Computed values

At the DFT (r2SCAN) level, RbPdAuCl4 (P4/mmm) shows an enthalpy of formation of -0.9 eV/atom.

According to DFT (r2SCAN), BaCe2YbO6 (R3) has an enthalpy of formation of -3.5 eV/atom.

According to r2SCAN+rVV10, Si₄BiAs₅ (No. 164) has an enthalpy of formation of 0.0 eV/atom.

At the DFT (r2SCAN) level, ZrHf₂O₆ (No. 189) shows an enthalpy of formation of -3.6 eV/atom.

At the DFT (PBE) level, V₃SiB₅ (No. 63) shows an enthalpy of formation of -0.7 eV/atom.

At the DFT (PBEsol) level, Ti₄Li₃C (No. 166) shows an enthalpy of formation of -0.1 eV/atom.

According to r2SCAN+U, U₂Ni₂Mg₄O₁₁ (No. 139) has an enthalpy of formation of -2.8 eV/atom.

According to DFT (r2SCAN), LiRh2B2 (Fddd) has an enthalpy of formation of -0.4 eV/atom.

At the hybrid DFT (HSE06) level, PbV3O6(PO4) (Pna21) shows an enthalpy of formation of -2.3 eV/atom.

According to r2SCAN+rVV10, CsMgMn3As3 (Pma2) has an enthalpy of formation of -0.6 eV/atom.

At the DFT (r2SCAN) level, PdRh₂NiMn₄ (No. 123) shows an enthalpy of formation of -0.4 eV/atom.

At the DFT (r2SCAN) level, WVScO₇ (No. 159) shows an enthalpy of formation of -2.8 eV/atom.

At the DFT (PBE) level, Mn2H (P-3m1) shows an enthalpy of formation of 0.0 eV/atom.

At the hybrid DFT (HSE06) level, CdNa₂Se₂ (No. 45) shows an enthalpy of formation of -1.0 eV/atom.

At the r2SCAN+rVV10 level, IrCs₄O₄ (No. 12) shows an enthalpy of formation of -1.4 eV/atom.

According to DFT (PBEsol), Ti5VSb2 (P-4m2) has an enthalpy of formation of -0.4 eV/atom.